First-principles data

PBEsol gives grain boundary diffusion of Mg along the Σ3(111)[11̄0] symmetric tilt boundary of fcc Al (remark: the same calculation in r2SCAN missed its lab check) a migration energy of the substitutional magnesium–aluminum vacancy complex along [11̄0] of 0.58 eV and a migration energy of the substitutional magnesium–aluminum vacancy complex along [112̄] of 0.58 eV.